Simulation summary

* wurtzite Al0.75Sc0.25N with Ca on 2.08% of the cation sites and Hf on 2.08% of the cation sites, stress-free, one quasi-random Al34Sc12HfCaN48 cell, single domain: r2SCAN+rVV10 (remark: not checked against measurements) e33 2.23 C/m², e31 -0.70 C/m², e15 -0.30 C/m², effective piezoelectric stress coefficient e31,f of a clamped film -1.89 C/m²
* polar Pca2₁ phase of HfO2 with 6.25 cat.% In and compensating vacancies on 1.56% of O sites, Hf30In2O63 SQS (one configuration), (001) film, in-plane strain 0% biaxial, single domain, long axis labelled 1, polarization axis labelled 3 with its sense taken from the fluorite parent: GGA-PBEsol (remark: not checked against measurements) e33 -1.14 C/m², e31 -1.37 C/m², e32 -1.20 C/m², e15 -0.14 C/m², e24 0.64 C/m²